Simulation summary

LAK on r²SCAN geometries gives an O atom (bonded to 3 In; 3.44 Å from the defect) at an O vacancy holding one H (charge +1; as H on metal; the missing O was bonded to 3 In and 1 Zn; nearest metals Zn at 1.8 Å, In at 2.1 Å, In at 2.4 Å, In at 2.5 Å and Ga at 3.6 Å) in non-crystalline InGaZnO₄ (remark: such values missed their lab check; a learned potential made the glass) an electric quadrupole coupling constant C_Q of the O-17 nucleus of 4.48 MHz.